ordered Mg0.5Zn0.5Al (I-4m2, tetragonal) by r2SCAN -> interband imaginary permittivity ε″ at 0.5 eV 95, interband imaginary permittivity ε″ at 0.75 eV 64, interband imaginary permittivity ε″ at 1 eV 55, interband imaginary permittivity ε″ at 1.25 eV 40, interband imaginary permittivity ε″ at 1.5 eV 34, interband imaginary permittivity ε″ at 2 eV 33
Sc6Ge2PTe3 (C2/m, monoclinic) by r2SCAN -> interband imaginary permittivity ε″ at 3 eV 11, interband imaginary permittivity ε″ at 5 eV 8.3